Computed values

| formula | space group | case | functional | remark | result |
|---|---|---|---|---|---|
| γ-TiAl | P4/mmm | +3% biaxial strain in the (001) plane, other dimensions held | DFT-PBEsol | doubtful | strain-induced change in total energy 22.36 meV per atom |
| zinc-blende AlAs | F-43m | +1.6% uniaxial strain along [001], other dimensions held | PET-OMAD-S (machine-learned potential) | - | strain-induced change in total energy 1.862 meV per atom; uniaxial stress (+ tensile, − compressive) 1.602 GPa |
| wurtzite zinc oxide | - | +2.25% strain along the [0001] axis, no transverse cell relaxation | vdW-DF-cx | - | strain-induced change in total energy 3.517 meV per atom; uniaxial stress (+ tensile, − compressive) 4.758 GPa |
| GeSi3 | P-4m2 | (001)-plane biaxial strain: -1.6% | GFN1-xTB (tight binding) | - | strain-induced change in total energy 4.656 meV per atom; average in-plane stress (tensile positive) -2.108 GPa |